Computed values

When HF-covered rutile GeO2(110) (5.6 HF/nm², initially bare) (periodic surface cell, 1.07 nm² in area) is calculated with HSE06//r²SCAN+rVV10 (remark: sensitive to the slab's thickness), the vacuum-referenced VBM of the slab's upper half is -9.29 eV and the LUMO level of the upper half of the slab relative to vacuum is -4.52 eV.
We ran HSE06//r²SCAN+rVV10 on 4H-SiC(000-1) (top C atoms each bonded to one H) after replacing 1.0 H/nm² with Br (periodic surface cell, 0.98 nm² in area) (remark: on the hexagonally stacked one of this polytype's two terraces; r2SCAN+rVV10 missed its lab check on level shifts) and found that its vacuum-referenced VBM of the slab's upper half is -4.93 eV and its LUMO level of the upper half of the slab relative to vacuum is -1.55 eV.
When initially bare GaAs(110), after adsorbing 1.5 H per nm² (1.35 nm² cell) is calculated with r²SCAN+rVV10 (remark: this method missed its lab check on level shifts), the vacuum-referenced VBM of the slab's upper half is -5.14 eV and the LUMO level of the upper half of the slab relative to vacuum is -3.99 eV.